Calculated properties

DFT-r2SCAN run on Cu2MgBaP2 (space group P-3m1, #164) finished: E_f = -0.70 eV/atom
DFT-r2SCAN run on lithium orthotellurate (space group R-3, #148) finished: net magnetization = 0.00 μ_B/atom
r2SCAN+rVV10 run on Au4CuTlS3 (space group Ibam, #72) finished: E_f = -0.14 eV/atom
DFT-PBE run on Ce2Pd6Zn11 (space group R-3m) finished: volumetric mass density = 8.61 g/cc, E_compound − E_competing phases = 31 meV atom⁻¹, crystal binding energy relative to isolated atoms = 2.74 eV/atom, density of states at the Fermi level = 0.91 per eV per atom
r2SCAN+rVV10 run on MgLu2Se4 (space group C2/m, #12) finished: E_f = -1.90 eV/atom
DFT-r2SCAN run on AlCu5 (space group P-62m, #189) finished: E_f = -0.14 eV/atom
DFT-r2SCAN run on MgFeB4 (space group Pbam) finished: calculated electronic band gap = 0.00 eV
DFT-r2SCAN run on HBO2 (space group Cc) finished: calculated electronic band gap = 7.59 eV
r2SCAN+rVV10 run on Tl2SnS3 (space group P21/m) finished: net magnetization = 0.00 μ_B/atom
DFT-r2SCAN run on VMgSiO4 (space group Imma, #74) finished: atomic volume = 9.9 A^3/atom
DFT-r2SCAN run on MgNiH4 (space group Cmcm) finished: atomic volume = 7.2 A^3/atom
DFT-PBE run on Co2LuSi2 (space group I4/mmm, #139) finished: shear modulus of elasticity = 95.1 GPa, Young modulus = 237 GPa